Calculated properties

[r2SCAN meta-GGA] Sc6Ga2N (Fm-3m) (remark: the magnetic order is undecided): total magnetic moment per atom = 0.12 μB/atom
[r2SCAN meta-GGA] Ti4C3Sb (R-3m): calculated density = 5.75 g/cm3, crystal binding energy relative to isolated atoms = 6.38 eV atom⁻¹, total DOS at the Fermi energy = 0.612 per eV per atom
[DFT (PBEsol)] Hf3Fe2Si3 (Cmcm): calculated density = 10.21 g/cm3, energy above the convex hull of competing phases = 23 meV per atom, total DOS at the Fermi energy = 0.78 per eV per atom
[r2SCAN meta-GGA] Heusler Pd2HfAl (Fm-3m): calculated density = 10.70 g/cm3, energy above the convex hull of competing phases = -6 meV per atom, crystal binding energy relative to isolated atoms = 5.40 eV atom⁻¹, total DOS at the Fermi energy = 0.55 per eV per atom
[r2SCAN meta-GGA] (1 1 0) Ti4NiBi2 surface (I4/mcm): surface energy σ = 0.81 J/m²
[r2SCAN meta-GGA] LaMn4Si2 (Cmmm), no spin: bulk modulus = 149 GPa
[r2SCAN meta-GGA] (1 1 0) CaLaMgTaO6 surface (Pc): surface energy σ = 1.45 J/m²
[r2SCAN meta-GGA] inverse spinel MgIn2O4 (Imma): formation energy = -2.14 eV atom⁻¹
[r²SCAN+rVV10] BaAgP (P63/mmc): formation energy = -0.89 eV atom⁻¹
[r2SCAN meta-GGA] chalcopyrite AgInSe2 (I-42d): shear modulus = 14 GPa, Young's modulus = 37 GPa
[r2SCAN meta-GGA] C15 CaNi2 (Fd-3m): calculated density = 5.83 g/cm3, energy above the convex hull of competing phases = -4 meV per atom, crystal binding energy relative to isolated atoms = 3.91 eV atom⁻¹, total DOS at the Fermi energy = 0.73 per eV per atom
[r²SCAN+rVV10] P4S9 (P2_1/c): bulk modulus = 10 GPa